Simulation summary

The (100) face of Sn2GeF6 (space group P-1, No. 2) was studied in DFT (r2SCAN), where its depth of the conduction band minimum below the vacuum level in semilocal DFT equals 2.38 eV and its VBM depth below vacuum (semi-local functional) equals 6.12 eV.

The (001) surface of AgIn3Sb2Te2 (space group P-4m2) was studied in r²SCAN+rVV10, where its depth of the conduction band minimum below the vacuum level in semilocal DFT equals 4.63 eV and its VBM depth below vacuum (semi-local functional) equals 4.87 eV.

Within r²SCAN+rVV10, the (100) face of indium(I) chloride (InCl) (space group F-43m, No. 216) (remark: a learned potential puts a cut that couldn't be used 0.07 J/m² lower; the crystal distorts in a learned potential) is found to have a depth of the conduction band minimum below the vacuum level in semilocal DFT of 2.76 eV and a VBM depth below vacuum (semi-local functional) of 5.12 eV.

The (01-1) face of Al3BaNaN4 (space group P-1, No. 2) was studied in DFT (r2SCAN) (remark: about 1.2 eV more on a face of like energy), where its depth of the conduction band minimum below the vacuum level in semilocal DFT equals -0.69 eV and its VBM depth below vacuum (semi-local functional) equals 2.46 eV.

The (010) face of orthorhombic silver indium sulfide was studied in r²SCAN+rVV10, where its depth of the conduction band minimum below the vacuum level in semilocal DFT equals 5.03 eV and its VBM depth below vacuum (semi-local functional) equals 5.96 eV.

The (0001) face of RuTiBiO6 (space group P312, No. 149) was studied in r²SCAN+rVV10, where its depth of the conduction band minimum below the vacuum level in semilocal DFT equals 4.14 eV and its VBM depth below vacuum (semi-local functional) equals 4.79 eV.

Within r²SCAN+rVV10, the (101) face of InCu2BS4 (space group I-4, No. 82) is found to have a depth of the conduction band minimum below the vacuum level in semilocal DFT of 3.92 eV and a VBM depth below vacuum (semi-local functional) of 5.51 eV.

Within DFT (r2SCAN), the (001) face of yttrium orthoaluminate (YAlO3) (space group C2/c, No. 15) is found to have a depth of the conduction band minimum below the vacuum level in semilocal DFT of 1.14 eV and a VBM depth below vacuum (semi-local functional) of 7.12 eV.

The (112) face of Cd2TeSe (space group P-4m2, No. 115) was studied in r²SCAN+rVV10, where its depth of the conduction band minimum below the vacuum level in semilocal DFT equals 4.65 eV and its VBM depth below vacuum (semi-local functional) equals 5.63 eV.

Within r²SCAN+rVV10, the (110) face of zinc-blende beryllium telluride is found to have a depth of the conduction band minimum below the vacuum level in semilocal DFT of 3.14 eV and a VBM depth below vacuum (semi-local functional) of 5.43 eV.

Within r²SCAN+rVV10, the (001) face of AlZnLa3SeS6 (space group P21, No. 4) is found to have a depth of the conduction band minimum below the vacuum level in semilocal DFT of 3.22 eV and a VBM depth below vacuum (semi-local functional) of 5.75 eV.

The (001) face of α-silver(II) sulfate (space group C2/c, No. 15) was studied in r²SCAN+rVV10, where its depth of the conduction band minimum below the vacuum level in semilocal DFT equals 6.93 eV and its VBM depth below vacuum (semi-local functional) equals 7.43 eV.

The (001) face of ZnMg2Rb3As3 (space group Cmme, No. 67) was studied in r²SCAN+rVV10, where its depth of the conduction band minimum below the vacuum level in semilocal DFT equals 0.11 eV and its VBM depth below vacuum (semi-local functional) equals 1.58 eV.

Within r²SCAN+rVV10, the (111) face of MgLi6Te4 (space group Fd-3m, No. 227) is found to have a depth of the conduction band minimum below the vacuum level in semilocal DFT of 1.94 eV and a VBM depth below vacuum (semi-local functional) of 4.89 eV.

The (110) surface of Ga2GeS (space group I-42d) was studied in r²SCAN+rVV10, where its depth of the conduction band minimum below the vacuum level in semilocal DFT equals 3.97 eV and its VBM depth below vacuum (semi-local functional) equals 5.22 eV.

Within r²SCAN+rVV10, the (11-20) surface of Tm(HCO2)3 (space group R3m) (remark: 4f levels left out) is found to have a depth of the conduction band minimum below the vacuum level in semilocal DFT of 2.05 eV and a VBM depth below vacuum (semi-local functional) of 6.48 eV.

Within r²SCAN+rVV10, the (10-14) face of ScYN2 (space group R-3m, No. 166) is found to have a depth of the conduction band minimum below the vacuum level in semilocal DFT of 3.18 eV and a VBM depth below vacuum (semi-local functional) of 3.55 eV.

Within r²SCAN+rVV10, the (001) face of Al3CsSb2Te2 (space group P42/mmc, No. 131) is found to have a depth of the conduction band minimum below the vacuum level in semilocal DFT of 0.35 eV and a VBM depth below vacuum (semi-local functional) of 1.69 eV.

Within r²SCAN+rVV10, the (010) face of Nb3Ag2O7F3 (space group Cc, No. 9) is found to have a depth of the conduction band minimum below the vacuum level in semilocal DFT of 5.03 eV and a VBM depth below vacuum (semi-local functional) of 6.97 eV.

Within r²SCAN+rVV10, the (021) face of Ta2Zn2O7 (space group C2/m, No. 12) (remark: about 1.5 eV less on a face of like energy; the crystal distorts in a learned potential) is found to have a depth of the conduction band minimum below the vacuum level in semilocal DFT of 4.58 eV and a VBM depth below vacuum (semi-local functional) of 8.48 eV.

Within DFT (r2SCAN), the (011) face of Ba3PO2N2H (space group Pnma, No. 62) is found to have a depth of the conduction band minimum below the vacuum level in semilocal DFT of -0.42 eV and a VBM depth below vacuum (semi-local functional) of 2.60 eV.

Within r²SCAN+rVV10, the (100) face of Hg3B2F12 (space group C2/c, No. 15) (remark: a learned potential puts a cut that couldn't be used 0.07 J/m² lower) is found to have a depth of the conduction band minimum below the vacuum level in semilocal DFT of 6.28 eV and a VBM depth below vacuum (semi-local functional) of 8.62 eV.

The (001) face of Al8Sc2Mg3Te8S10 (space group P2/m, No. 10) was studied in r²SCAN+rVV10, where its depth of the conduction band minimum below the vacuum level in semilocal DFT equals 4.51 eV and its VBM depth below vacuum (semi-local functional) equals 5.53 eV.

The (110) face of tin(II) tetrafluoroborate (Sn(BF4)2) (space group C2/m, No. 12) was studied in r²SCAN+rVV10 (remark: about 0.3 eV less on a face of like energy; the crystal distorts in a learned potential), where its depth of the conduction band minimum below the vacuum level in semilocal DFT equals 3.76 eV and its VBM depth below vacuum (semi-local functional) equals 9.09 eV.